Calculated properties

Na6OSI2 (space group Fm-3m)
functional: r²SCAN
mean net atomic charge of Na from Bader analysis: 0.85 e
mean net atomic charge of O from Bader analysis: -1.63 e
mean net atomic charge of S from Bader analysis: -1.61 e
mean net atomic charge of I from Bader analysis: -0.92 e

MoNiAu2 (space group P4mm)
functional: r²SCAN
modulus of the nickel nuclear quadrupole coupling e²Qq/h: 5.37 MHz
position of the highest-frequency peak in the nickel NQR spectrum: 2.69 MHz

Ca2Te2O7 (space group Cm)
functional: HSE06
theoretical smallest valence-to-conduction band separation at the same k-point: 4.61 eV
theoretical Eg^SOC: 4.36 eV
theoretical direct band gap with SOC: 4.61 eV

LaMg9Pd2 (space group I41/amd)
functional: r²SCAN
Re(ε) at 633 nm: -13
imaginary part of the relative permittivity at 633 nm: 13

CuCo2(AsO4)2 (space group P-1)
functional: r²SCAN+U
∂Eg/∂p: 8.8 meV/GPa
theoretical derivative of the band gap with respect to ln V: -0.62 eV
theoretical dE_g^dir/d ln V: -0.69 eV
slope of ln(magnetic moment) vs. ln(volume): 0.05
bulk modulus under hydrostatic loading: 70.4 GPa

NbMnPd6 (space group P4/mmm)
functional: r²SCAN
compression modulus: 183 GPa

RbLuMnS3 (space group Cmcm)
functional: HSE06
theoretical smallest valence-to-conduction band separation at the same k-point: 3.29 eV

Nb2CrRu (space group Fm-3m)
functional: r²SCAN
mean net atomic charge of Nb from Bader analysis: 0.86 e
mean net atomic charge of Cr from Bader analysis: -0.16 e
mean net atomic charge of Ru from Bader analysis: -1.55 e

NaTlLaCl5 (space group C2/c)
functional: r²SCAN+rVV10
3p orbital population per Cl atom (occupied states): 5.5
Cl 3p-band center vs. VBM (occupied states): -1.39 eV

Ba2GaGeN (space group P21/m)
functional: r²SCAN+rVV10 shifted to the HSE06 gap
index of refraction along c at a wavelength of 589 nm: 2.95
n (E ∥ b, λ = 589 nm): 3.94
index of refraction for 589 nm light polarized perpendicular to the bc-plane: 3.32

delta-Y2S3
functional: r²SCAN
4d orbital population per Y atom (occupied states): 1.7
3p orbital population per S atom (occupied states): 4.8
S 3p-band center vs. VBM (occupied states): -2.10 eV

Ag5Zn7 (space group C2/m)
functional: r²SCAN
abs. cross section per particle volume (small sphere in water, 400–700 nm): 13 μm²/μm³
abs. cross section per particle volume (small sphere in water, 700–1350 nm): 1.7 μm²/μm³